First-principles data

A pair of substitutional Ti and P atoms on the Ru sublattice of Ru in No. 194 (96-site supercell, 2.78 Å apart, on lattice sites 2.71 Å apart, sharing 4 host neighbours) was studied in r2SCAN meta-GGA (remark: this method missed its lab check on indium's pairs in Cu and Ag; the interaction reaches far, so further shells and periodic images may matter), where its binding energy (positive if they attract) equals 0.114 eV.